formula	space group	system	method	result
Na2CN2	C2/m	-	diffusion Monte Carlo on cohesion (with LDA's fixed nodes)	diffusion Monte Carlo cohesive energy 4.44 eV/atom
Fe3Co4Si	P4/mmm	-	r2SCAN	magnetization M 1.96 μB per atom
Ag2CuNbTe4	P-42m	-	r2SCAN+rVV10	formation energy -0.28 eV/atom
Li3 Mn1 O6 Sb1	C2, #5	element: Li	r2SCAN+U	E_b of the most loosely bound Li atom 5.17 eV; extraction voltage of the most weakly bound Li atom 5.17 V; partial atomic volume of the most easily extracted lithium atom -2.2 Å^3; M_tot(cell with one Li atom removed) − M_tot(pristine cell) 1 Bohr magnetons